Calculated properties

We ran r2SCAN meta-GGA on Sr2LiAuP2 (space group Pmm2) and found that its formation energy is -1.04 eV atom⁻¹.

We ran vdW-DF-cx on AgCuIn2Te4 (space group I-42m) (remark: doubtful: it includes the strain energy of another functional's geometry) and found that its formation energy is -0.14 eV atom⁻¹.

When Sc3AsS3 (space group Cm) is calculated with MACE-MPA-0 (machine-learned potential), the formation energy is -1.40 eV atom⁻¹.

When Mn2Ge (space group P6_3/mmc, no. 194) (moments aligned ferromagnetically) is calculated with DFT (PBEsol), the formation energy is -0.06 eV atom⁻¹.